Computed values

compound & space group & case & functional & defect bond length d_H-Pd from a single-k-point calculation in the 64-site supercell [Å] \\
\hline
diamond cubic silicon & Fd$\bar{3}$m, no. 227 & H–Pd complex ($\mathrm{H_{i}}$–$\mathrm{Pd_{Si}}$), C1-symmetric defect with net charge 0 & RPBE at r2SCAN's lattice & 1.686 \\